Calculations on Ca2O6Os in P-3, no. 147 with DFT-HSE06 yield a theoretical min. direct gap of 1.955 eV.